DFT results

Compound; Space group; Case; Functional; Remark; Result
AlBAs2; P-4m2; ε_biax = -1% in the (100) plane; PET-OMAD-S (machine-learned potential); -; "lattice thermal conductivity at 300 K, averaged over x, y and z 36.24 W/m·K; κ_lat ⊥ c at 300 K 45.12 W/m·K; κph ∥ c at 300 K 18.49 W/m·K; isotopically pure lattice thermal conductivity κ_pure at 300 K, averaged over x, y and z 36.98 W/m·K"
HfTi2; P6/mmm; -; DFT-r2SCAN; -; bulk resistivity at room temperature 54.9 micro-ohm cm
InAl2N3; P3m1; [0001] axis strained uniaxially by -2%; WC; -; calculated lowest direct band-gap energy E_dir 1.233 eV
Ba2RuAlO6; Fm-3m; +3% shear strain between [110] and [001]; DFT-r2SCAN; not the ground state; "maximum spin magnetic moment on a single atom 1.687 μ_B; strain energy per atom 4.610 meV atom⁻¹; σ_shear 3.998 GPa"
IBr3Cl4; Pm; -; HSE06+D3(BJ); -; formation energy -0.26 eV per atom
BaMg2Au2; I4/mmm; -; MN15-L; -; mean density of states in a window of roughly ±0.2 eV centred on EF 0.475 states/eV per atom
CrGa2; P6/mmm; -; DFT-HSE06; -; frequency of the lowest Γ-point optical mode (negative values denote imaginary frequencies) 32.38 1/cm
aluminum orthoniobate; F-43m; 2 GPa; DFT-HSE06; -; calculated energy gap 6.62 eV
CrMn2Ni; Fm-3m; ε_biax = +2.4% in the (001) plane; MEAM (force field); -; "strain energy per atom 4.010 meV atom⁻¹; average in-plane stress (tensile positive) 2.737 GPa"
TaTi2MoP4; Pmm2; -; DFT-PBEsol; without LO-TO splitting; highest-frequency Γ mode without LO–TO splitting 411 1/cm
Pt4AlGe3; Pm; -; PET-OMAD-S (machine-learned potential); -; V/N 15.9 Å^3/atom
Al3GaGeO8; Cm; -; DFT-r2SCAN; -; static dielectric constant κ 8.8
AcCuSO6; P312; -; DFT-HSE06; -; calculated energy gap 2.47 eV
BaSrCu3O5; Amm2; -; SevenNet-0 (machine-learned potential); -; V/N 14.6 Å^3/atom
Zn5Hg2S6Se; Imm2; -; DFT-HSE06; -; calculated lowest direct band-gap energy E_dir 1.424 eV
LiSrAs; P-6m2; -; DFT-PBEsol; -; formation energy -0.96 eV per atom
Pb2HfTiO6; Cm; -; DFT-PBEsol; -; V/N 14.0 Å^3/atom
Cd4STe3; Amm2; -; B1WC; -; calculated lowest direct band-gap energy E_dir 1.123 eV
dititanium nitride; R-3m; in the Mo2N lattice; DFT-HSE06; -; "mean density of states in a window of roughly ±0.2 eV centred on EF 0.735 states/eV per atom; mean Fermi velocity ⟨vF⟩ 3.367 10⁵ m/s"
LaNi2In; R-3m; -; WC+SOC; -; "mean density of states in a window of roughly ±0.2 eV centred on EF 0.785 states/eV per atom; mean Fermi velocity ⟨vF⟩ 3.684 10⁵ m/s"
zinc orthosilicate; P-3m1; -; rigid-ion Morse (force field); -; frequency of the lowest Γ-point optical mode (negative values denote imaginary frequencies) 72.16 1/cm
KNaCa2Cl2Br4; Amm2; -; SevenNet-0 (machine-learned potential); -; V/N 30.5 Å^3/atom
Co4Ni; Immm; -; WC; -; magnetic moment per atom 1.44 μB/atom
Rb2CaCd2O4; C2/m; -; DFT (LDA); doubtful; reciprocal of the direction-averaged inverse hole effective mass 1.492 m0